4H-SiC(11-20) slab with the remaining surface sites capped by H atoms, reaction CH3Cl(g) → CH3* + Cl* (dissociative adsorption; CH3 goes to the C atom and Cl to the Si atom) at two bonded surface atoms (bare Si and bare C), in-plane supercell area of 1.07 nm²
functional: r2SCAN+rVV10
length of the new C-C bond in the product: 1.57 Å
length of the new Cl-Si bond in the product: 2.11 Å